Task: estimate the r2SCAN result for an O_i center in orthorhombic AlIn2N3 in Cmc21, no. 36.
Answer: binding energy E_b of one inserted O atom -0.71 eV, relaxation volume Ω_rel of an interstitial oxygen atom 10.9 Å3 and Δμ_tot of the cell upon incorporation of a single O atom 0.00 μ_B

Task: estimate the r2SCAN result for an O_i center in orthorhombic SnPd3La4 in Pmm2, no. 25.
Answer: binding energy E_b of one inserted O atom 5.20 eV, relaxation volume Ω_rel of an interstitial oxygen atom 4.9 Å3 and Δμ_tot of the cell upon incorporation of a single O atom 0.00 μ_B

Q: What does r2SCAN give for an O_i center in orthorhombic GaZr3O in Cmcm, no. 63?
A: The binding energy E_b of one inserted O atom is 4.41 eV, the relaxation volume Ω_rel of an interstitial oxygen atom is 7.2 Å3 and the Δμ_tot of the cell upon incorporation of a single O atom is 0.00 μ_B.

Task: estimate the r2SCAN result for an O_i center in rhombohedral Sr6MgHfB6O18 in R-3, no. 148.
Answer: binding energy E_b of one inserted O atom -1.15 eV, relaxation volume Ω_rel of an interstitial oxygen atom 13.6 Å3 and Δμ_tot of the cell upon incorporation of a single O atom 0.00 μ_B

Task: estimate the r2SCAN result for an O_i center in tetragonal TmSm2Si2 in P4/mbm, no. 127 (remark: 4f moments left out).
Answer: binding energy E_b of one inserted O atom 6.18 eV, relaxation volume Ω_rel of an interstitial oxygen atom -0.7 Å3 and Δμ_tot of the cell upon incorporation of a single O atom -0.29 μ_B

Q: What does PBEsol give for an O_i center in cubic Zn3Mo3N in Fd-3m, no. 227?
A: The binding energy E_b of one inserted O atom is 0.42 eV, the relaxation volume Ω_rel of an interstitial oxygen atom is 8.7 Å3 and the Δμ_tot of the cell upon incorporation of a single O atom is 0.00 μ_B.

Task: estimate the r2SCAN result for an O_i center in orthorhombic RhNi3La4 in Pmm2, no. 25.
Answer: binding energy E_b of one inserted O atom 4.66 eV, relaxation volume Ω_rel of an interstitial oxygen atom 19.6 Å3 and Δμ_tot of the cell upon incorporation of a single O atom 0.00 μ_B

Q: What does r2SCAN+rVV10 give for an O_i center in cubic BeHg3Te4 in P-43m, no. 215?
A: The binding energy E_b of one inserted O atom is 1.65 eV, the relaxation volume Ω_rel of an interstitial oxygen atom is 9.8 Å3 and the Δμ_tot of the cell upon incorporation of a single O atom is 0.00 μ_B.